DFT results

Within transition-state theory on optB88-vdW//r²SCAN+rVV10, pentakis(dimethylamido)tantalum adsorbed on a full inhibitor layer of bis(dimethylamino)dimethylsilane (bound by SiMe2(NMe2)2 + H* → SiC4H12N* + C2H7N; 0.7 per nm²) on methylated amorphous SiO2 (a model of SiOCH), with 2.8 Si-CH3 and 1.4 OH per nm² (1.45 nm² cell) (remark: not checked against measurements; one patch of a glass that a learned potential made; the slab may have a lower form; with estimated vibrations) is found to have a common logarithm of k_des in s⁻¹ for the molecularly adsorbed species leaving intact at 150 °C of 8.6, a common logarithm of k_des in s⁻¹ for the molecularly adsorbed species leaving intact at 250 °C of 10.7 and a common logarithm of k_des in s⁻¹ for the molecularly adsorbed species leaving intact at 350 °C of 12.2.
Within transition-state theory on optB88-vdW//r²SCAN+rVV10, tetrakis(dimethylamido)hafnium adsorbed on a full inhibitor layer of 3-hexyne (bound by hexyne → C6H9* + ½ H2; 3.2 per nm²), less one molecule per cell, on pristine Ru(0001) (supercell area of 1.57 nm²) (remark: not checked against measurements; a better pose may have been missed; with estimated vibrations) is found to have a common logarithm of k_des in s⁻¹ for the molecularly adsorbed species leaving intact at 150 °C of 10.4 and a common logarithm of k_des in s⁻¹ for the molecularly adsorbed species leaving intact at 250 °C of 12.1.
Within transition-state theory on optB88-vdW//r²SCAN+rVV10, H2 adsorbed on a full inhibitor layer of butylphosphonic acid (bound by BuPO3H2 + OH* → PC4H10O3* + H2O; 5.4 per nm²) on amorphous Al2O3 with 7.2 OH per nm² (1.11 nm² cell) (remark: r2SCAN+rVV10 missed its lab check on layers' densities and losses; one patch of a glass that a learned potential made; the reference surface relaxed to a lower form; the slab has a lower form) is found to have a common logarithm of k_des in s⁻¹ for the molecularly adsorbed species leaving intact at 150 °C of 12.5, a common logarithm of k_des in s⁻¹ for the molecularly adsorbed species leaving intact at 250 °C of 12.6, a common logarithm of k_des in s⁻¹ for the molecularly adsorbed species leaving intact at 350 °C of 12.6 and a common logarithm of k_des in s⁻¹ for the molecularly adsorbed species leaving intact at 450 °C of 12.6.
(cyclopentadienyl)tris(dimethylamido)hafnium adsorbed on a full inhibitor layer of hexanethiol (bound by HexSH + OH* → C6H13S* + H2O; 4.2 per nm²) on amorphous HfO2 with 6.7 OH/nm² (supercell area of 1.19 nm²) was studied in transition-state theory on optB88-vdW//r²SCAN+rVV10 (remark: not checked against measurements; one patch of a glass that a learned potential made; with estimated vibrations), where its common logarithm of k_des in s⁻¹ for the molecularly adsorbed species leaving intact at 150 °C equals 8.9, its common logarithm of k_des in s⁻¹ for the molecularly adsorbed species leaving intact at 250 °C equals 10.9 and its common logarithm of k_des in s⁻¹ for the molecularly adsorbed species leaving intact at 350 °C equals 12.2.